Simulation summary

A V_Cd^× center (next to 2 S and 2 Se) in Cd2Zn4S3Se3 (space group No. 25) (24-atom host supercell, chemical potentials taken from the elemental phases) was studied in r2SCAN+SOC (remark: doubtful: it includes the strain energy of another functional's geometry), where its formation energy equals 3.91 eV.
An Au_Cu center in Zr4CuAs (space group No. 124) (substituted fraction x = 1/4) was studied in DFT-HSE06 (remark: doubtful: it includes the strain energy of another functional's geometry), where its substitution energy equals -1.03 eV.
Within DFT-r2SCAN, the (100) surface of Fe2Ir (space group No. 12) (film thickness 8.3 Å) is found to have a work function of 4.36 eV.
The (10-10) surface of MgSc2N (space group No. 194) (film thickness 13.9 Å) was studied in BLYP (remark: doubtful: it includes the strain energy of another functional's geometry), where its surface energy equals 1.03 J/m2.
Within DFT-HSE06, a Ga_Si center in NiSi (space group No. 59) (substituted fraction x = 1/16) is found to have a density of states within about 0.4 eV of the Fermi level of 0.186 states/eV per atom.
Within r2SCAN+SOC, a Ba_La center in LaNi2In (space group No. 194) (substituted fraction x = 1/8) (remark: doubtful: it includes the strain energy of another functional's geometry) is found to have a substitution energy of 1.09 eV.
A Sc_i^× center in ScGaO3 (space group No. 146) (40-atom host supercell, chemical potentials taken from the elemental phases) was studied in DFT-HSE06 (remark: doubtful: it includes the strain energy of another functional's geometry), where its formation energy equals 1.65 eV.
Within MACE-MPA-0 (machine-learned potential), a Pb_Sn center (site 3 of 4) in NiAuSn6 (space group No. 12) (substituted fraction x = 1/24) is found to have a substitution energy of 0.24 eV.
Within r2SCAN+D3(BJ)+SOC, a sheet of MoVS3Se (space group Cm) (2 layers) (remark: doubtful) is found to have a work function of 6.11 eV.
YZr3Al8 (space group No. 156) was studied in DFT-PBEsol, where its lattice constant a equals 5.298 Å and its lattice constant c equals 8.848 Å.
Within BEEF-vdW, the (11-20) surface of Ga2Al2N3P (space group No. 160) (film thickness 8.2 Å) is found to have an ionization potential of 4.86 eV.
A Mo_Ti center (8-fold site) in Ti3Co5 (space group No. 65) (substituted fraction x = 1/12) was studied in DFT-PBEsol, where its density of states within about 0.4 eV of the Fermi level equals 0.803 states/eV per atom, its spin polarisation near the Fermi level equals -4.82 % and its largest spin moment on one atom equals 0.272 μB.
Within rev-vdW-DF2, a neutral Mg vacancy in Mg2RuPt9 (space group P4/mmm) (24-atom cell) is found to have a density of states within about 0.4 eV of the Fermi level of 1.030 states/eV per atom.
A Sr_i^× center in Sr2IrNi (space group No. 160) (28-atom host supercell) was studied in DFT-PBEsol, where its density of states within about 0.4 eV of the Fermi level equals 1.046 states/eV per atom.
Within DFT-HSE06, the (100) surface of K3VO4 (space group No. 121) (film thickness 8.3 Å) is found to have a surface energy of 0.46 J/m2.
The (11-20) surface of GaBNP (space group No. 156) (film thickness 6.4 Å) was studied in DFT-PBEsol, where its ionization potential equals 5.35 eV.
Within DFT-PBEsol, the (100) surface of MgZn2SSe2 (space group No. 119) (film thickness 4.0 Å) is found to have a surface energy of 0.38 J/m2.
The (110) surface of AuZn4Ga (space group P4/mmm) (9.7 Å film) was studied in HISS, where its work function equals 4.39 eV.
A Pb_In center (next to 2 Sb and 4 Se) in In2SbSe (space group No. 123) (substituted fraction x = 1/16) was studied in DFT-r2SCAN, where its density of states within about 0.4 eV of the Fermi level equals 0.303 states/eV per atom.
ZrTaC2 (space group R-3m) was studied in DFT-HSE06, where its density of states within about 0.4 eV of the Fermi level equals 0.203 states/eV per atom.
Within vdW-DF-cx, BaSrScTiO6 (space group F-43m) (remark: doubtful: the cell and its end members may not have kept one structure) is found to have an energy of mixing from Ba2ScTiO6 and Sr2ScTiO6 in the Fm-3m structure of 5.736 meV/atom.
A V_Ge^× center (next to 2 Ge, 2 Pd and 4 Pt) in Pt7PdGe3Si5 (space group No. 6) (32-atom host supercell) was studied in rev-vdW-DF2, where its density of states within about 0.4 eV of the Fermi level equals 0.253 states/eV per atom.
Within DFT-PBEsol, the (100) surface of Ba2Sr2P2O (space group I4/mmm) (7.2 Å film) is found to have a work function of 2.68 eV.
ScCu5 (space group P6/mmm) was studied in DFT-r2SCAN, where its formation energy equals -0.14 eV/atom.
A (100) surface slab of YZnGa3 (ca. 8 Å thick, outermost gallium exchanged for aluminum) was studied in DFT-PBEsol (remark: doubtful), where its density of states within about 0.2 eV of the Fermi level equals 0.335 states/eV per atom.
A V_S^× center (site 1 of 4) in TiMo3S4Se4 (space group No. 156) (36-atom host supercell) was studied in SCAN+rVV10, where its density of states within about 0.4 eV of the Fermi level equals 0.202 states/eV per atom.
A V_Te^× center (site 3 of 6) in Mg2HgZn3Te6 (space group No. 156) (36-atom host supercell, chemical potentials taken from the elemental phases) was studied in MS1 (remark: doubtful: it includes the strain energy of another functional's geometry), where its formation energy equals 1.36 eV.
Within mBEEF, Pb substituting for Pt in PtN2 (space group Pa-3) (1 in 16) (remark: doubtful: it includes the strain energy of another functional's geometry) is found to have a substitution energy of 3.08 eV.
Within mTASK, Zr2SeS (space group Pc) (remark: doubtful: the gap is so narrow that the bands may be inverted) is found to have a hole mass (harmonic mean over directions) of 0.123 m_e.
A Cl_S center (site 1 of 2) in Nb2S (space group No. 12) (substituted fraction x = 1/12) was studied in r2SCAN+SOC, where its density of states within about 0.4 eV of the Fermi level equals 0.543 states/eV per atom.
Within DFT-PBEsol, the (110) surface of Fr2NaFeCl6 (space group No. 225) (film thickness 7.3 Å) is found to have a magnetic moment of 0.50 μB/atom.
A Pt_Au center (14-fold site) in CaNi4Au8 (space group No. 12) (substituted fraction x = 1/16) was studied in PET-OMAD-S (machine-learned potential), where its substitution energy equals 0.05 eV.